Compound	Space group	System	Method	Remark	Result	experiment
Zr6C2N	No. 162	-	HSE06	-	lowest optical phonon frequency at Γ (imaginary shown as negative) 149.9 cm^-1	-
C4Br6	No. 12	-	r2SCAN+D3(BJ)	-	theoretical density 2.798 g/cc; ⟨d_NN⟩ 1.702 angstrom; unit-cell edge length a 9.213 angstrom; lattice constant b 12.13 angstrom; c lattice constant 5.998 angstrom; angle between the a and c axes of the conventional cell 111.0 °	-
Ba5As2OSe	No. 123	-	MACE-MPA-0 (machine-learned potential)	-	polycrystalline shear modulus in the Voigt-Reuss-Hill approximation 20.34 GPa; Young's modulus (Voigt–Reuss–Hill average) 51.58 GPa; elastic stiffness constant C11 75.98 GPa; elastic stiffness constant C12 15.80 GPa; elastic stiffness constant C13 19.39 GPa; elastic stiffness constant C33 72.20 GPa	-
W2CoAg4Cu	No. 123	at the lattice parameters of W2CoPt4Cu	TM	-	DOS near E_F (about ±0.2 eV) 0.953 states/eV per atom; DOS spin polarization near E_F -29.41 %; highest spin moment of any atom 1.941 μ_B	-
Pb2SiS4	No. 11	-	MS-B86bl	-	m_e* 0.44 m_0	-
Sr2SnO4	No. 138	+1% strain along the [001] axis, no transverse cell relaxation	r2SCAN	-	median optical transition energy 9.309 eV; strain energy per atom 0.878 meV atom⁻¹; stress along the uniaxial loading direction (positive for tension) 2.181 GPa	-
TaCoPtAl	F-43m	-	PBEsol	-	volume 14 Å3/atom	-
Zr5TaSi4	P4/m	+2.4% biaxial strain in the (001) plane	PET-OMAD-S (machine-learned potential)	-	volume 18 Å3/atom	-
KBa2O6I	No. 148	+1.6% uniaxial deformation along [11-20]	r2SCAN	doubtful: the cells may differ in a second way, such as a distortion that only some of them made, so their differences needn't come from the stated change	theoretical smallest direct gap 3.866 eV	-
Pt5Ag	No. 123	(100)-plane biaxial strain: -0.8%	MACE-MPA-0 (machine-learned potential)	-	strain energy per atom 1.987 meV atom⁻¹; avg. in-plane stress (+ = tension) -2.482 GPa	-
Am4AsP3	No. 221	-	r2SCAN	-	magnetization M 3.0 μB per atom	-
K2ScTlBr6	No. 146	-	PET-MAD-S 1.6+D3(BJ) (machine-learned potential)	-	volume 35 Å3/atom	-
Ti3IrCo2	P-3m1	+1% uniaxial strain along [1-100]	PBEsol	-	average strain perpendicular to the loading direction -0.340 %	-
NiLu2S4	Fd-3m	-	WC	not the ground state	DOS near E_F (about ±0.4 eV) 0.601 states/eV per atom; DOS spin polarization near E_F -63.88 %; highest spin moment of any atom 1.109 μ_B	-
Rb2MgCaF6	Fm-3m	-	PET-MAD-S 1.6 (machine-learned potential)	-	polycrystalline shear modulus in the Voigt-Reuss-Hill approximation 34.15 GPa; Young's modulus (Voigt–Reuss–Hill average) 86.95 GPa; elastic stiffness constant C11 123.7 GPa; elastic stiffness constant C12 33.96 GPa; elastic stiffness constant C44 28.42 GPa; ν (Hill average) 0.273	-
Co2PdCu2	C2/m	spins 120° spiral	PBEsol	doubtful	total energy relative to the calculation initialised with parallel magnetic moments 158.6 meV per Co atom	-
Ba2IrO6	No. 225	-	MACE-MPA-0 (machine-learned potential)	-	polycrystalline shear modulus in the Voigt-Reuss-Hill approximation 16.35 GPa; Young's modulus (Voigt–Reuss–Hill average) 44.46 GPa; elastic stiffness constant C11 72.61 GPa; elastic stiffness constant C12 42.85 GPa; elastic stiffness constant C44 17.41 GPa; ν (Hill average) 0.360	-
Ba3SrTa2O9	No. 176	under biaxial strain of +2.4% in the (0001) plane, other dimensions fixed	HSE06	-	⟨d_NN⟩ 2.158 angstrom; minimum first-shell distance around Ta 1.905 angstrom; d_max from Ta to its first coordination shell 2.145 angstrom	-
Ti3Rh6Fe2Co	No. 12	-	PBEsol	-	magnetization M 0.4 μB per atom	-
Fe5Ga	No. 123	-	LDA (VWN)	-	magnetization M 1.9 μB per atom	-
SnBr2	No. 164	-	PET-MAD-S 1.6 (machine-learned potential)	doubtful: it includes the strain energy of another functional's geometry	formation enthalpy -0.9 eV per atom	SnBr2 (Pnma): formation enthalpy = -62.15 kcal/mol (298 K)
YAsSb	No. 129	-	HSE06	-	DOS near E_F (about ±0.4 eV) 0.538 states/eV per atom	-
Rb2Na3Br5	No. 12	+0.5% uniaxial deformation along [001]	HSE06	-	theoretical smallest direct gap 5.182 eV	-
Al5As4Sb	I-4	+2.25% uniaxial strain along [001], other dimensions held	GFN1-xTB (tight binding)	-	strain energy per atom 3.127 meV atom⁻¹; stress along the uniaxial loading direction (positive for tension) 1.969 GPa	-
Mn2Fe3Pt2Ni	No. 25	-	r2SCAN	not the ground state	volume 14 Å3/atom	-
La2Ru2PbSi	No. 99	-	PET-OMat-S (machine-learned potential)	without LO-TO splitting	maximum zone-center phonon frequency (no LO-TO splitting) 302 cm^-1	-
RbCaSbCl6	No. 149	-	PBEsol	-	static dielectric constant ε_0 8	-
MoPtPdCu	No. 216	-	AM05	-	DOS near E_F (about ±0.2 eV) 1.104 states/eV per atom; Fermi-surface average of v_F 2.249 10⁵ m/s	-
Nb2CoIr	No. 31	(010)-plane biaxial strain: -4.5%	r2SCAN	-	theoretical E_g 0.0 eV	-
ZnCuAl4O8	F-43m	at 4 GPa	r2SCAN	-	volume 9 Å3/atom	-
B20 CoGe	-	(001)-plane biaxial strain: -3.6%	PBEsol	-	volume 12 Å3/atom	-
Ca4As2ClI	R3m	R3m order with 10% unlike pairs	HSE06	-	theoretical E_g 0.0 eV	-